Calculated properties

| crystal | symmetry | functional | remark | result | experiment |
|---|---|---|---|---|---|
| Si/Si0.875Sn0.125 on Si0.75Ge0.25(001) | - | HSE06 with spin–orbit coupling | - | electron barrier from the first layer into the second 0.124 eV; hole barrier from the first layer into the second -0.365 eV; theoretical first layer's gap 0.961 eV; theoretical second layer's gap 0.721 eV | - |
| PrCd(100) on NaCl(100), lattice match 2 | - | r2SCAN+rVV10 | - | shortest distance across 3.15 Å; interface dipole 1.20 eV | - |
| TiSe2(0001) on CdCl2(0001) | - | r2SCAN+rVV10 | - | shortest distance across 3.44 Å; interface dipole 0.0879 eV | - |
| NaMgZnAlS4 | I-4 | DD-r2SCANH with spin-orbit coupling | - | theoretical band gap 5.09 eV | - |
| Hf3Nb2Al3N | P63/mcm | DFT-r2SCAN | - | magnetic moment 0.00 μB per atom | - |
| cubic BN(110) with a NiSi2(110) overlayer | - | r2SCAN+rVV10 with HSE06 band edges | this method failed a lab check: a barrier's change between two metals on one substrate | electron barrier 2.14 eV; hole barrier 3.65 eV | - |
| cubic ZnS(110)/CuAlS2(110) heterointerface, lattice match 3 | - | r2SCAN+rVV10 with HSE06 band edges | - | valence offset (film less substrate) -0.724 eV; conduction offset (film less substrate) -0.456 eV | - |
| bilayer with SnS2 on top of MoTe2 | - | r2SCAN+rVV10 with HSE06 band edges | unreliable, as it has next to no gap | electron barrier from the lower sheet into the upper -1.16 eV | - |
| cubic ZnS(110)/Si(110) heterointerface | - | r2SCAN+rVV10 with HSE06 band edges | - | valence offset (film less substrate) -1.61 eV; conduction offset (film less substrate) 0.676 eV | the interface of Si with ZnS: valence band offset 0.7 eV (in size, (111) face) |
| monoclinic ZrO2(110) with a RuO2(101) overlayer | - | r2SCAN+rVV10 with HSE06 band edges | this method failed a lab check: a barrier's change between two metals on one substrate | electron barrier 2.80 eV; hole barrier 2.40 eV | - |
| PrOI(001)/Ba2OTe(001) heterointerface | - | r2SCAN+rVV10 with HSE06 band edges | 4f levels left out | valence offset (film less substrate) -2.27 eV; conduction offset (film less substrate) -0.361 eV | - |
| Ir3Al on amorphous HfO2 | - | r2SCAN with HSE06 band edges | a learned potential made the glass; doubtful | hole barrier 3.44 eV | - |
| monolayer ZrS3 on NiTe2 | - | r2SCAN+rVV10 with HSE06 band edges | this method failed a lab check: a barrier's change between two contacts, against spectra | electron barrier 0.224 eV; hole barrier 1.80 eV | - |
| cubic CdS(100)/PbZrO3(001) heterointerface | - | r2SCAN+rVV10 with HSE06 band edges | - | valence offset (film less substrate) -0.423 eV; conduction offset (film less substrate) -1.85 eV | - |
| Gd–BeTe(110) interface | - | r2SCAN with HSE06 band edges | this method failed a lab check: a barrier's change between two contacts on one III–V crystal; this method failed a lab check: a barrier's change between two nitrides or other such compounds on Si or Ge; 4f levels left out | electron barrier 0.854 eV; hole barrier 1.55 eV | - |
| Li2Mg5S6 | P42/nmc | DFT-r2SCAN | - | formation energy -1.60 eV per atom | - |
| MgAl2O4(100)/ZnAl2O4(100) heterointerface, lattice match 2 | - | r2SCAN+rVV10 with HSE06 band edges | - | valence offset (film less substrate) -0.502 eV; conduction offset (film less substrate) 0.729 eV | - |
| P-4m2 InGaAs2(112) [zincblende (110)] on P42/mnm MnF2(100) | - | r2SCAN+rVV10 | - | work of separation 0.383 J/m²; shortest distance across 2.34 Å; interface dipole -0.372 eV | - |
| Ti(0001) on Rb2O(111) | - | r2SCAN+rVV10 | this method failed a lab check: work of separation | work of separation 0.498 J/m² | - |
| TiO2(110) (P42/mnm) on cubic GaN(110), lattice match 2 | - | r2SCAN+rVV10 | - | work of separation 0.482 J/m²; shortest distance across 2.08 Å; interface dipole -0.690 eV | - |
| HfGeO4(001) covered by Fe(110) | - | r2SCAN+rVV10 | - | spacing 1.22 Å | - |
| LiF(100) on cubic CdS(110) | - | r2SCAN+rVV10 | - | work of separation 0.252 J/m²; shortest distance across 2.46 Å; interface dipole -0.906 eV | - |
| MgI2(0001) on Bi2Se3(0001) | - | r2SCAN+rVV10 | - | work of separation 0.235 J/m²; shortest distance across 4.00 Å; interface dipole -0.156 eV | - |
| BeO(10−10) covered by Ni(001) | - | r2SCAN+rVV10 | - | spacing 2.05 Å | - |